HSE06 predicts that C on S's site beside C on S's site in the same plane in free-standing monolayer 2H-WS2 (remark: the spin is unsure; may be a broken-symmetry spin state; such sites, shapes and spins missed their lab check) has a total spin moment, charge state -2 of 0.0 μ_B. HSE06 predicts that an O vacancy with added H near the interface of SiO2 on Si(001) (0.5 Å into the amorphous SiO2 from interface 1) (remark: one site in one model) has a net spin moment, q = +1 of 0.00 μ_B, a nearest-neighbor distance of the H atom, to Si, charge state +1 of 1.550 angstrom and an IAO atomic charge of H for the defect in charge state +1 of -0.18 e. HSE06-D3(BJ) on r²SCAN+rVV10 geometries predicts that one NO molecule on free-standing graphene with a six-atom hole (one ring) whose 6 rim atoms are replaced by N (in its physisorption well) (remark: the spin state depends on the k-mesh) has a net magnetic moment of 0.97 μ_B. HSE06 gives interstitial O near the interface of HfSiO4 on Si(001) (0.7 Å into the Si from interface 2, the lower (001) face of Si against HfSiO4, bonded to 2 Si at charge 0) (remark: one site in one model) a net spin moment, q = 0 of 0.00 μ_B, a nearest-neighbor distance of the O atom, to Si, charge state 0 of 1.602 angstrom and an IAO atomic charge of O for the defect in charge state 0 of -0.91 e. HSE06 predicts that hydrogen interstitial near the interface between orthorhombic Hf$_{0.5}$Zr$_{0.5}$O$_{2}$(100) and amorphous SiO$_{2}$ (within amorphous SiO$_{2}$, 6.4 Å off interface 1, attached to 1 O in charge state q = +1, to 1 Si in charge state q = -1) (remark: one site in one model; the H stays a proton, with its electrons on the stack's own atoms) has a net spin moment, q = 0 of 1 μ_B, a nearest-neighbor distance of the H atom, to O, charge state 0 of 0.961 angstrom, an IAO atomic charge of H for the defect in charge state 0 of 0.41 e and a max. Hirshfeld spin per atom (Si, q = 0) of 0.68 μ_B. HSE06 predicts that interstitial H in the near-interface region of the Al$_{2}$O$_{3}$/In$_{0.5}$Ga$_{0.5}$As(110) system (0.1 Å into the In0.5Ga0.5As from interface 2, the lower (110) face of In0.5Ga0.5As against Al2O3, bonded to 1 As at charge +1, bonded to 1 Ga at charge -1) (remark: one site in one model; its depth differs with its charge) has a net spin moment, q = +1 of 0.00 μ_B, a nearest-neighbor distance of the H atom, to As, charge state +1 of 1.542 angstrom and an IAO atomic charge of H for the defect in charge state +1 of -0.01 e. HSE06 gives V_Al near the interfaces of SiO$_{2}$ on polar-terminated Al$_{0.25}$Ga$_{0.75}$N (1.4 Å deep in Al$_{0.25}$Ga$_{0.75}$N from interface 2, the N-polar (000$\bar{1}$) face of Al$_{0.25}$Ga$_{0.75}$N in contact with SiO$_{2}$, 4-fold N coordinated) (remark: one site in one model) a net spin moment, q = -2 of 1 μ_B, a shortest N–N internuclear distance across the vacancy with defect charge q = -2 of 3.45 angstrom and a max. Hirshfeld spin per atom (N, q = -2) of 0.77 μ_B. HSE06 gives nitrogen vacancy near the Al$_{2}$SiO$_{5}$/GaN(0001) interface (1.5 Å deep in GaN from interface 1, the Ga-polar (0001) face of GaN in contact with Al$_{2}$SiO$_{5}$, 4-fold Ga coordinated) (remark: one site in one model; the defect moves or rebonds away from this site) a net spin moment, q = +1 of 0.00 μ_B and a shortest Ga–Ga internuclear distance across the vacancy with defect charge q = +1 of 3.17 angstrom.